Computed values

Cl substituting for Cu at the metastable form of the coincidence interface of Al-terminated θ-CuAl2(001) with N-terminated WC-type TaN(0001), solute replacing the most compressed Cu atom, one per 1.08 nm², 3:15 surface-cell coincidence, 15° rotation, strain on TaN 0.1% and -3.7% | r2SCAN (remark: not checked against measurements; an idealized interface, with no sites tried inside the TaN; the clean interface may be only metastable; a lower structure may exist; the solute relaxes over 1 Å off that site) | segregation energy from its most stable form, off the lattice sites beside an empty Cu site, in bulk CuAl2 (negative if bound) -0.92 eV